Relaxed structures from a DFT study of B on Ga's site at the Ga core of the 30° Shockley partial in GaAs (F-43m)

They can include metastable forms and reference structures, such as a clean host or a free molecule. Learned potentials proposed many of the starting structures, and made any amorphous part.

The defect in the dipole's cell (As288BGa287, charge +2), relaxed in r2SCAN:
576
Lattice="21.4436 -19.6645 0.9696 20.3312 19.6645 -0.8532 0 0 16.0337" pbc="T T T"
As 12.493 9.401 -0.357
Ga 28.729 10.209 -0.288
As 17.197 6.135 -0.182
Ga 26.451 6.95 -0.19
As 19.485 9.4 -0.167
As 26.425 9.395 -0.205
Ga 14.824 10.22 -0.241
Ga 21.801 10.212 -0.158
As 14.846 12.688 -0.225
Ga 24.111 13.479 -0.154
As 21.925 2.855 -0.061
Ga 17.267 3.684 -0.113
Ga 24.226 3.678 -0.077
As 24.152 6.127 -0.144
Ga 19.515 6.946 -0.148
As 21.801 12.666 -0.13
Ga 17.18 13.493 -0.146
As 24.131 15.932 -0.085
As 17.238 15.952 -0.071
Ga 19.572 16.783 -0.038
As 12.974 -0.459 0.144
Ga 15.22 0.413 0.058
Ga 22.039 0.405 0.056
Ga 12.99 -2.919 0.288
Ga 26.876 -2.831 0.265
As 29.29 -6.949 0.413
As 31.642 -3.611 0.429
Ga 10.731 -6.307 0.468
Ga 31.618 -6.099 0.509
As 10.759 -3.899 0.475
As 8.397 -7.021 0.592
Ga 6.098 -2.907 0.715
Ga 33.988 -2.791 0.838
As 6.133 -0.432 0.851
Ga 3.894 0.441 0.952
As 41.193 -0.416 1.072
Ga 38.904 0.426 1.125
As 34.115 -0.33 1.209
As 4.214 2.882 1.196
Ga 6.579 3.68 1.264
As 6.635 6.138 1.369
As 32.061 3.112 1.481
Ga 34.42 3.781 1.458
As 34.53 6.209 1.537
Ga 8.981 6.919 1.559
Ga 11.326 10.24 1.622
As 11.429 2.805 1.684
As 13.69 6.127 1.724
Ga 29.911 6.956 1.669
As 29.902 9.401 1.68
As 9.579 -0.625 1.762
Ga 13.746 3.67 1.801
Ga 27.737 3.708 1.844
As 27.614 6.15 1.808
Ga 16.016 6.947 1.805
As 15.997 9.406 1.776
As 22.959 9.395 1.844
Ga 18.322 10.217 1.833
Ga 25.267 10.208 1.808
As 25.26 12.656 1.833
As 18.443 2.861 1.917
As 25.432 2.87 1.909
Ga 20.754 3.676 1.931
As 20.681 6.128 1.866
Ga 22.99 6.944 1.86
As 18.334 12.674 1.86
Ga 20.655 13.491 1.884
Ga 23.02 16.775 1.947
As 30.037 -0.41 2.001
Ga 25.508 0.421 2.049
As 20.701 15.948 1.959
As 16.289 -0.413 2.118
As 23.221 -0.412 2.069
Ga 11.766 0.391 2.076
Ga 18.588 0.412 2.078
As 18.719 -16.78 2.195
Ga 21.038 -15.95 2.164
As 21.106 -13.497 2.245
As 21.05 -3.679 2.197
Ga 16.415 -2.865 2.22
Ga 23.361 -2.863 2.204
Ga 23.428 -12.681 2.258
Ga 16.504 -12.65 2.306
As 16.503 -10.207 2.332
As 23.45 -10.225 2.289
Ga 18.815 -9.395 2.288
Ga 25.775 -9.416 2.335
As 25.768 -6.957 2.313
As 18.793 -6.945 2.275
Ga 21.106 -6.131 2.261
As 14.122 -3.704 2.307
As 28.052 -3.678 2.304
Ga 30.367 -2.833 2.345
Ga 32.127 0.762 2.285
Ga 14.158 -6.157 2.35
Ga 28.09 -6.141 2.387
Ga 9.555 -3.014 2.405
As 30.448 -10.267 2.489
Ga 11.873 -9.439 2.464
As 11.863 -7 2.493
As 32.792 -6.945 2.543
Ga 7.236 -6.209 2.611
Ga 35.128 -6.147 2.739
As 7.25 -3.764 2.665
Ga 7.485 0.407 2.742
As 35.183 -3.682 2.812
Ga 37.538 -2.881 2.912
As 2.82 -0.424 2.959
Ga 0.538 0.425 3.008
As 37.764 -0.424 3.109
Ga 35.486 0.391 3.17
As 7.791 2.821 3.258
As 35.554 2.875 3.41
Ga 10.169 3.578 3.61
Ga 31.064 3.876 3.64
As 10.163 6.064 3.596
Ga 33.379 7.012 3.558
As 31.052 6.281 3.692
Ga 12.492 6.922 3.702
As 12.493 9.398 3.652
Ga 28.743 10.205 3.71
As 14.933 2.854 3.849
As 17.19 6.13 3.828
Ga 26.456 6.961 3.816
As 19.486 9.4 3.842
As 26.432 9.405 3.801
Ga 14.824 10.216 3.769
As 14.844 12.682 3.785
As 21.944 2.862 3.94
As 28.844 2.871 3.857
Ga 17.259 3.675 3.9
Ga 24.249 3.683 3.911
As 24.159 6.132 3.864
Ga 19.511 6.945 3.862
Ga 21.804 10.216 3.851
As 21.811 12.673 3.879
Ga 17.175 13.489 3.867
Ga 24.126 13.49 3.854
As 17.229 15.947 3.946
As 24.172 15.948 3.923
Ga 28.914 0.396 4.021
Ga 19.558 16.778 3.977
As 19.779 -0.41 4.078
As 26.637 -0.418 4.084
Ga 15.064 0.41 4.091
Ga 22.072 0.413 4.066
As 22.176 -16.78 4.16
Ga 24.51 -15.953 4.176
Ga 17.537 -15.948 4.197
As 17.586 -3.682 4.221
As 24.534 -3.689 4.231
Ga 19.888 -2.861 4.193
As 12.738 -0.436 4.199
As 17.636 -13.494 4.289
As 24.582 -13.498 4.265
Ga 19.951 -12.675 4.256
Ga 26.916 -12.69 4.332
As 19.965 -10.22 4.288
Ga 15.354 -9.397 4.349
Ga 22.284 -9.407 4.289
As 15.333 -6.953 4.34
As 22.268 -6.952 4.274
Ga 17.638 -6.132 4.281
Ga 24.588 -6.144 4.302
Ga 12.944 -2.885 4.299
Ga 26.846 -2.864 4.27
As 13.053 -10.224 4.436
As 26.949 -10.227 4.353
As 29.296 -6.94 4.414
As 31.657 -3.591 4.408
Ga 29.283 -9.417 4.464
Ga 10.672 -6.141 4.484
Ga 31.623 -6.081 4.505
As 10.639 -3.664 4.497
As 8.39 -7.009 4.597
Ga 6.166 -2.909 4.719
Ga 34.032 -2.848 4.82
As 6.401 -0.444 4.814
Ga 32.26 0.72 4.802
Ga 4.073 0.414 4.93
As 41.148 -0.421 5.101
As 34.357 -0.42 5.188
Ga 38.872 0.429 5.153
As 4.237 2.871 5.197
Ga 6.591 3.67 5.259
As 6.643 6.132 5.365
Ga 34.508 3.789 5.458
As 34.543 6.22 5.535
As 32.225 3.024 5.611
Ga 8.985 6.92 5.56
Ga 11.325 10.243 5.627
As 11.388 2.782 5.716
As 13.678 6.11 5.737
Ga 29.898 7.019 5.718
As 29.894 9.448 5.72
Ga 13.728 3.647 5.82
Ga 27.671 3.699 5.838
As 27.618 6.149 5.812
Ga 16.008 6.938 5.815
As 15.994 9.399 5.787
Ga 18.32 10.212 5.843
Ga 25.268 10.203 5.817
As 25.256 12.65 5.847
As 18.452 2.863 5.921
As 25.387 2.861 5.938
Ga 20.763 3.678 5.932
As 20.683 6.129 5.874
Ga 22.991 6.942 5.867
As 22.96 9.392 5.852
As 18.335 12.672 5.87
Ga 20.656 13.491 5.891
Ga 23.024 16.783 5.945
As 30.285 -0.33 5.971
As 20.704 15.949 5.964
As 16.312 -0.416 6.067
As 23.217 -0.416 6.099
Ga 18.604 0.414 6.053
Ga 25.507 0.411 6.076
As 18.691 -16.774 6.185
Ga 21.017 -15.947 6.167
As 21.05 -3.679 6.213
Ga 16.418 -2.867 6.214
Ga 23.36 -2.867 6.217
As 21.1 -13.494 6.252
Ga 23.423 -12.674 6.266
Ga 16.513 -12.643 6.308
As 16.511 -10.2 6.344
As 23.451 -10.218 6.297
Ga 18.821 -9.391 6.299
Ga 25.778 -9.408 6.345
As 18.795 -6.941 6.289
As 25.778 -6.947 6.32
Ga 14.166 -6.152 6.345
Ga 21.107 -6.131 6.273
As 14.125 -3.703 6.286
As 28.081 -3.659 6.298
Ga 30.399 -2.777 6.317
Ga 11.628 0.38 6.273
Ga 11.879 -9.43 6.438
As 11.869 -6.994 6.435
Ga 28.106 -6.126 6.389
As 30.448 -10.267 6.493
As 32.788 -6.942 6.546
Ga 7.233 -6.227 6.631
Ga 9.524 -3.013 6.623
As 7.227 -3.785 6.71
Ga 35.128 -6.163 6.755
As 35.181 -3.7 6.831
Ga 37.531 -2.883 6.931
As 2.847 -0.414 6.909
Ga 7.345 0.427 6.943
Ga 0.555 0.426 6.981
As 37.735 -0.421 7.153
Ga 35.477 0.469 7.186
As 9.515 -0.619 7.253
As 7.755 2.846 7.285
As 35.606 2.915 7.441
Ga 10.147 3.596 7.632
As 10.153 6.076 7.607
Ga 33.383 7.025 7.554
Ga 31.076 3.778 7.66
As 31.081 6.211 7.69
Ga 12.487 6.926 7.711
As 12.492 9.402 7.658
Ga 28.727 10.217 7.743
As 17.197 6.137 7.836
Ga 26.454 6.948 7.82
As 26.427 9.394 7.813
Ga 14.824 10.215 7.781
As 14.846 12.682 7.802
Ga 29.028 0.459 7.94
As 14.958 2.853 7.857
As 28.827 2.898 7.858
Ga 17.272 3.685 7.906
Ga 24.22 3.679 7.932
As 24.153 6.128 7.875
Ga 19.515 6.946 7.87
As 19.487 9.399 7.851
Ga 21.803 10.211 7.86
As 21.802 12.666 7.888
Ga 17.178 13.491 7.877
Ga 24.113 13.479 7.864
As 24.132 15.932 7.934
As 21.922 2.856 7.958
As 17.235 15.952 7.959
Ga 19.57 16.783 7.988
As 19.741 -0.408 8.095
As 26.739 -0.41 8.07
Ga 15.22 0.415 8.076
Ga 22.044 0.406 8.082
As 22.166 -16.779 8.16
Ga 24.506 -15.957 8.175
Ga 17.588 -15.938 8.224
As 17.571 -3.677 8.232
As 24.554 -3.679 8.237
Ga 19.876 -2.859 8.203
As 12.973 -0.456 8.162
As 17.644 -13.485 8.298
As 24.582 -13.501 8.265
Ga 19.958 -12.669 8.267
Ga 26.919 -12.702 8.333
As 19.974 -10.215 8.298
Ga 22.292 -9.402 8.3
As 22.279 -6.946 8.283
Ga 17.627 -6.128 8.291
Ga 24.599 -6.137 8.308
Ga 12.992 -2.916 8.306
Ga 26.873 -2.864 8.265
As 13.034 -10.2 8.443
As 26.948 -10.235 8.359
Ga 15.346 -9.394 8.356
As 15.319 -6.947 8.351
As 29.291 -6.946 8.422
As 31.632 -3.601 8.407
Ga 29.281 -9.424 8.47
Ga 10.733 -6.303 8.487
Ga 31.618 -6.095 8.513
As 10.76 -3.896 8.493
As 8.398 -7.015 8.617
Ga 6.101 -2.912 8.734
Ga 33.991 -2.889 8.824
As 6.132 -0.436 8.871
Ga 3.894 0.439 8.974
As 41.186 -0.415 9.11
As 34.276 -0.419 9.151
Ga 38.896 0.429 9.166
As 4.211 2.882 9.211
Ga 6.577 3.68 9.279
As 6.633 6.138 9.385
Ga 34.533 3.792 9.484
As 34.537 6.22 9.538
Ga 32.214 0.671 9.605
Ga 8.98 6.919 9.575
Ga 11.324 10.239 9.636
As 11.429 2.805 9.7
As 32.22 3.049 9.732
As 13.689 6.128 9.74
Ga 29.915 6.983 9.714
As 29.902 9.421 9.727
As 9.58 -0.626 9.779
Ga 13.747 3.671 9.818
As 27.623 6.148 9.821
Ga 16.016 6.946 9.824
As 15.997 9.405 9.798
Ga 25.27 10.206 9.826
As 18.448 2.862 9.938
As 25.39 2.859 9.945
Ga 27.667 3.704 9.862
As 20.681 6.128 9.885
Ga 22.99 6.942 9.878
As 22.961 9.393 9.862
Ga 18.322 10.215 9.852
As 18.334 12.674 9.881
As 25.262 12.655 9.851
Ga 20.656 13.49 9.902
Ga 20.761 3.678 9.954
As 20.702 15.946 9.98
Ga 23.021 16.775 9.966
As 16.287 -0.412 10.136
As 23.248 -0.414 10.086
As 30.137 -0.409 10.062
Ga 11.765 0.392 10.094
Ga 18.586 0.413 10.096
Ga 25.55 0.41 10.057
As 18.7 -16.775 10.221
Ga 21.028 -15.95 10.187
As 21.056 -3.677 10.215
Ga 16.416 -2.863 10.238
Ga 23.368 -2.866 10.22
As 21.103 -13.496 10.262
Ga 23.427 -12.681 10.275
Ga 16.515 -12.646 10.316
As 16.509 -10.203 10.347
As 23.451 -10.224 10.307
Ga 18.821 -9.392 10.305
As 25.773 -6.954 10.329
As 18.797 -6.942 10.291
Ga 21.11 -6.13 10.278
As 14.123 -3.701 10.325
As 28.068 -3.676 10.313
Ga 25.778 -9.415 10.353
Ga 14.161 -6.153 10.369
Ga 28.1 -6.143 10.401
Ga 9.557 -3.014 10.424
Ga 30.4 -2.866 10.363
As 30.445 -10.266 10.504
Ga 11.88 -9.434 10.484
As 11.865 -6.995 10.513
As 32.785 -6.944 10.556
Ga 7.239 -6.214 10.639
As 7.252 -3.768 10.686
Ga 35.122 -6.155 10.767
As 35.162 -3.682 10.848
Ga 7.487 0.408 10.758
Ga 37.517 -2.881 10.935
As 2.818 -0.424 10.983
Ga 0.536 0.425 11.037
As 37.691 -0.412 11.146
Ga 35.431 0.495 11.204
As 7.792 2.821 11.273
As 35.56 2.935 11.503
Ga 10.169 3.579 11.626
As 10.162 6.065 11.613
Ga 33.39 6.997 11.573
As 31.078 6.209 11.715
Ga 12.492 6.923 11.718
As 12.492 9.4 11.668
Ga 31.048 3.788 11.819
As 17.19 6.128 11.845
Ga 26.456 6.959 11.828
As 26.433 9.403 11.821
Ga 14.821 10.219 11.789
Ga 28.748 10.195 11.758
As 14.839 12.689 11.812
As 14.933 2.853 11.866
As 28.807 2.895 11.888
Ga 17.258 3.674 11.918
As 24.16 6.131 11.882
Ga 19.51 6.943 11.88
As 19.487 9.398 11.859
Ga 21.803 10.214 11.867
As 21.812 12.671 11.895
Ga 17.173 13.493 11.883
Ga 24.127 13.488 11.871
As 24.176 15.946 11.939
Ga 28.958 0.462 12.048
As 21.947 2.861 11.971
Ga 24.252 3.683 11.958
As 17.22 15.954 11.965
Ga 19.554 16.779 11.994
As 19.782 -0.411 12.09
As 26.692 -0.421 12.1
Ga 15.062 0.409 12.109
Ga 22.077 0.411 12.075
As 22.176 -16.78 12.177
Ga 24.51 -15.953 12.193
As 17.586 -3.685 12.238
As 24.546 -3.684 12.248
Ga 19.889 -2.863 12.209
As 12.736 -0.438 12.217
Ga 17.567 -15.934 12.253
As 17.637 -13.484 12.31
As 24.581 -13.498 12.282
Ga 19.956 -12.67 12.276
Ga 26.915 -12.692 12.349
As 19.968 -10.216 12.308
Ga 22.287 -9.403 12.307
As 22.273 -6.948 12.292
Ga 17.637 -6.136 12.298
Ga 24.594 -6.141 12.319
Ga 12.943 -2.886 12.318
Ga 26.866 -2.874 12.286
As 26.947 -10.229 12.372
Ga 15.353 -9.406 12.365
As 15.331 -6.96 12.357
As 29.289 -6.946 12.436
As 31.631 -3.616 12.444
As 13.051 -10.238 12.454
Ga 29.28 -9.423 12.482
Ga 10.672 -6.146 12.506
Ga 31.619 -6.109 12.531
As 10.639 -3.668 12.517
As 8.392 -7.016 12.629
Ga 6.168 -2.908 12.735
Ga 33.976 -2.849 12.848
As 6.407 -0.443 12.829
Ga 4.081 0.414 12.945
As 41.12 -0.418 13.12
As 34.211 -0.362 13.184
Ga 38.835 0.433 13.184
As 4.243 2.871 13.211
Ga 6.595 3.67 13.274
As 6.645 6.133 13.382
Ga 34.462 3.808 13.578
As 34.531 6.227 13.571
Ga 8.986 6.92 13.577
Ga 11.326 10.24 13.646
As 11.387 2.781 13.732
Ga 32.172 0.748 13.802
Ga 13.726 3.647 13.836
As 13.677 6.111 13.754
As 27.614 6.155 13.828
Ga 16.008 6.937 13.832
Ga 29.926 6.927 13.77
As 15.994 9.398 13.803
As 29.909 9.38 13.751
Ga 25.265 10.202 13.835
As 18.448 2.86 13.939
Ga 27.721 3.72 13.931
As 20.682 6.127 13.89
Ga 22.991 6.942 13.884
As 22.957 9.392 13.868
Ga 18.32 10.213 13.857
As 25.256 12.649 13.864
As 18.335 12.672 13.883
Ga 20.657 13.491 13.904
As 25.428 2.868 13.978
As 32.096 3.145 13.988
Ga 20.758 3.676 13.954
As 20.707 15.948 13.975
Ga 23.026 16.782 13.958
As 16.31 -0.421 14.082
As 23.22 -0.413 14.102
As 30.119 -0.415 14.101
Ga 18.602 0.411 14.066
Ga 25.509 0.419 14.084
As 18.71 -16.775 14.224
Ga 21.034 -15.946 14.191
As 21.052 -3.679 14.229
Ga 16.415 -2.872 14.23
Ga 23.364 -2.864 14.233
As 21.101 -13.493 14.272
Ga 23.424 -12.674 14.285
Ga 16.515 -12.649 14.336
As 23.45 -10.218 14.315
Ga 18.816 -9.394 14.319
As 25.772 -6.951 14.34
As 18.793 -6.945 14.306
Ga 21.106 -6.131 14.291
As 14.123 -3.712 14.303
As 28.064 -3.674 14.332
Ga 11.629 0.38 14.29
As 16.503 -10.207 14.364
Ga 25.776 -9.412 14.365
Ga 14.162 -6.164 14.363
Ga 28.098 -6.142 14.417
Ga 30.396 -2.875 14.398
As 30.448 -10.267 14.511
Ga 11.875 -9.452 14.462
As 11.866 -7.012 14.454
As 32.786 -6.944 14.572
Ga 7.23 -6.221 14.65
Ga 9.524 -3.012 14.64
As 7.226 -3.781 14.728
Ga 35.118 -6.136 14.775
As 35.153 -3.659 14.863
Ga 37.514 -2.876 14.947
As 2.851 -0.415 14.917
Ga 0.56 0.426 14.986
Ga 7.348 0.429 14.958
As 37.663 -0.411 15.17
As 9.516 -0.619 15.27
Ga 35.383 0.472 15.289
As 7.756 2.848 15.302
As 35.609 2.918 15.499
Ga 10.148 3.596 15.649
As 10.154 6.077 15.624
Ga 33.326 6.946 15.601
As 31.054 5.949 15.732
Ga 12.488 6.926 15.728
B 31.042 3.808 15.792
As 14.954 2.851 15.873
As 29.064 3.011 15.88
Ga 28.97 0.533 16.049
As 19.737 -0.413 16.105
As 26.699 -0.365 16.093
As 22.182 -16.781 16.177
Ga 24.517 -15.956 16.191
Ga 17.592 -15.936 16.25
As 17.565 -3.688 16.248
Ga 19.87 -2.865 16.218
As 17.643 -13.485 16.323
As 24.585 -13.501 16.281
Ga 19.958 -12.668 16.287
As 19.974 -10.214 16.316
Ga 22.292 -9.398 16.318
As 22.28 -6.942 16.3
Ga 17.616 -6.143 16.308
Ga 24.6 -6.127 16.328
As 24.558 -3.664 16.256
Ga 26.921 -12.702 16.351
As 26.949 -10.237 16.378
Ga 15.319 -9.429 16.377
As 15.305 -6.973 16.369
As 13.001 -10.259 16.466
Ga 29.281 -9.426 16.49
